Task: estimate the DFT-r2SCAN result for Nb<sub>4</sub>N<sub>5</sub> (I4/m) (biaxially strained by +1.6% in the (001) plane).
Answer: N(E) within ~0.2 eV of E<sub>F</sub> 0.238 states/eV per atom, E<sub>strained</sub> − E<sub>unstrained</sub> 10.05 meV/atom and mean biaxial stress (tension positive) 8.421 GPa

Q: What does r²SCAN+rVV10 give for Ru3Ga (Fm-3m) (on the lattice of Fe3Ga)?
A: The N(E) within ~0.2 eV of E<sub>F</sub> is 1.099 states/eV per atom and the average v<sub>F</sub> is 2.208 10⁵ m/s.

Q: What does LDA (VWN) give for GaZn<sub>2</sub>Ge (R3m)?
A: The N(E) within ~0.2 eV of E<sub>F</sub> is 0.372 states/eV per atom and the average v<sub>F</sub> is 11.11 10⁵ m/s.

Q: What does DFT-r2SCAN give for MgHg3S2Se2 (R3m)?
A: The N(E) within ~0.2 eV of E<sub>F</sub> is 0.384 states/eV per atom.

Q: What does DFT-r2SCAN give for BaSr<sub>2</sub>In (I4/mmm)?
A: The N(E) within ~0.2 eV of E<sub>F</sub> is 0.817 states/eV per atom.

Q: What does PBEsol+SOC give for L12 Pt3Ag (Pm-3m) (+2.4% biaxial strain in the (001) plane, other dimensions held)?
A: The N(E) within ~0.2 eV of E<sub>F</sub> is 1.075 states/eV per atom and the average v<sub>F</sub> is 3.316 10⁵ m/s.

Task: estimate the DFT-HSE06 result for Hf2VAu (P4/mmm) (on the lattice of Ti2VAu).
Answer: N(E) within ~0.2 eV of E<sub>F</sub> 0.683 states/eV per atom and average v<sub>F</sub> 5.087 10⁵ m/s

Q: What does DFT (LDA) give for Fe<sub>2</sub>CrCSn (P4/mmm) (+3% axial strain in the [001] direction)?
A: The N(E) within ~0.2 eV of E<sub>F</sub> is 0.857 states/eV per atom, the spin polarization P close to the Fermi level is -44.86 % and the largest single-site spin moment (m<sub>max</sub>) is 1.949 Bohr magnetons.

Task: estimate the HSE12s result for ordered W<sub>1.5</sub>Mo<sub>0.5</sub>Ru (P4/mmm) (with the lattice vectors of Nb<sub>3</sub>MoRu<sub>2</sub>).
Answer: N(E) within ~0.2 eV of E<sub>F</sub> 0.899 states/eV per atom

Q: What does DFT-r2SCAN give for Zr<sub>3</sub>TaC (Pm-3m) (with the lattice vectors of Ti<sub>3</sub>TaC)?
A: The N(E) within ~0.2 eV of E<sub>F</sub> is 0.646 states/eV per atom.

Task: estimate the vdW-DF2 result for MgY<sub>2</sub>ScN (P4/mmm).
Answer: N(E) within ~0.2 eV of E<sub>F</sub> 0.701 states/eV per atom

Task: estimate the DFT-PBEsol result for IrCu<sub>3</sub> (P-6m2).
Answer: N(E) within ~0.2 eV of E<sub>F</sub> 0.646 states/eV per atom, G<sub>VRH</sub> 78.42 GPa, Young's modulus E in the Hill approximation 209.5 GPa, elastic tensor component C<sub>11</sub> 361.2 GPa, elastic tensor component C<sub>12</sub> 184.9 GPa and elastic tensor component C<sub>13</sub> 125.6 GPa